zinc-blende GeSi, P–H defect pair (P<sub>Si</sub>–H<sub>i</sub>), an ordered alloy, charge +1, spin 1/2, about C3v symmetry, nucleus: Si with 4 Ge at 2.38 to 2.40 Å, 6.57 Å from the atom with the most spin, mean of 3 alike by PBEsol on HSE06 geometries (remark: this charge is never the stable one; rough, as it's sensitive to the k-mesh; the isotropic part lacks core polarization) => ²⁹Si isotropic hyperfine coupling constant -11.1 MHz, anisotropic ²⁹Si hyperfine constant b (A∥ = a + 2b) 0.09 MHz
Si2N2O [Cmc21], F on O's site next to a vacancy of N, charge -1, spin 1/2, about C1 symmetry, nucleus: Si with 1 O at 1.63 Å and 3 N at 1.72 to 1.73 Å, 2.99 Å from the atom with the most spin by HSE06 (remark: the isotropic part lacks core polarization) => ²⁹Si isotropic hyperfine coupling constant -33.0 MHz, anisotropic ²⁹Si hyperfine constant b (A∥ = a + 2b) -1.99 MHz